crystal  symmetry  case  theory  remark  overall reaction energy, normalized per atom removed [eV]
β-ZrF4(100) with one added ZrF4 unit  -  reaction Zr* + 4 F* + HCOOH(g) → ZrF3(HCOO)(g) + HF(g) at the added Zr atom (originally bonded to 6 F), 1.54 nm² cell  rev-vdW-DF2//r2SCAN+rVV10  r2SCAN+rVV10 missed its lab check on which materials etch  1.62
bulk ZnF2  P42/mnm  etch reaction ZnF2(s) + H2O(g) → ZnF(OH)(g) + HF(g)  ωB97M-V//r2SCAN+rVV10  only r2SCAN+rVV10 has a lab check's verdict  3.02